Simulation summary

## Ti on In's site near the interface of amorphous Al2O3 on bixbyite In2O3(001), 3.7 Å into the bixbyite In2O3 from interface 1
HSE06 results
remark: one site in one model; shallow levels aren't counted
energetically favoured charge state throughout the energy gap of In2O3 in the bixbyite structure: 1 e